Simulation summary

GAM predicts that lead at the yttrium position in In3Sc3Y2N8 [C2/m] (1 of 4 replaced) (remark: doubtful: it includes the strain energy of another functional's geometry) has an energy of substitution of 5.74 eV.

GGA-PBEsol gives Ge substituting for Al (site 2 of 3) in In5Al3As8 [Cm] (1 in 6) an energy of substitution of 1.37 eV.

GGA-PBEsol gives Y substituting for Ba (site 2 of 2) in 9R-BaRuO3 [R-3m] (1 in 6) an energy of substitution of -0.41 eV.

r2SCAN+D3(BJ) predicts that Cl substituting for S (site 4 of 4) in PbZnS2 [P3m1] (1 in 16) has an energy of substitution of 0.05 eV.

PET-OMAD-S (machine-learned potential) gives zirconium at the niobium position (14-fold site) in Nb3N [Pnma] (1 of 24 replaced) an energy of substitution of -0.42 eV.

r2SCAN+D3(BJ) predicts that antimony at the selenium position (site 1 of 3) in W3TaS2Se6 [P-6m2] (1 of 18 replaced) has an energy of substitution of 2.13 eV.

r²SCAN gives molybdenum at the zirconium position (8-fold site) in Mn5Si3-type Zr5Si3 [P63/mcm] (1 of 20 replaced) an energy of substitution of 0.55 eV.

rev-vdW-DF2 gives cadmium at the aluminum position in C11b AlCr2 (1 of 9 replaced) (remark: doubtful: it includes the strain energy of another functional's geometry) an energy of substitution of 1.96 eV.

r2SCAN+rVV10 gives selenium at the indium position in thortveitite-type In2Si2O7 (1 of 6 replaced) (remark: doubtful: it includes the strain energy of another functional's geometry) an energy of substitution of 5.80 eV.

SevenNet-l3i5 (machine-learned potential) gives gallium at the boron position in AlB2-type YB2 (1 of 16 replaced) an energy of substitution of 0.91 eV.

r2SCAN+D4 gives Se substituting for S (next to 4 Cd) in CdZnS2 [Pmm2] (1 in 12) (remark: doubtful: it includes the strain energy of another functional's geometry) an energy of substitution of 0.32 eV.

r²SCAN predicts that gallium at the indium position in InRh4TiMg2 [P4/mmm] (1 of 4 replaced) has an energy of substitution of -0.45 eV.

optPBE-vdW predicts that magnesium at the zinc position in Al6Zn2Ag3 [R-3m] (1 of 8 replaced) (remark: doubtful: it includes the strain energy of another functional's geometry) has an energy of substitution of -0.17 eV.

HSE predicts that nitrogen at the oxygen position in MgHOF [Pnma] (1 of 8 replaced) has an energy of substitution of 5.39 eV.

r²SCAN gives tungsten at the niobium position in CoNbGe [F-43m] (1 of 8 replaced) an energy of substitution of 2.01 eV.

r²SCAN gives lithium at the silver position in Ag3Pd [P63/mmc] (1 of 18 replaced) an energy of substitution of -0.56 eV.